Simulation summary

Calculations on a neutral Al-on-Ni antisite in Ru2CoNi2Al5 (P4/mmm) (40-atom cell, from the pure elements) with DFT-PBEsol (remark: doubtful) yield a formation energy E$_f$ of 1.51 eV.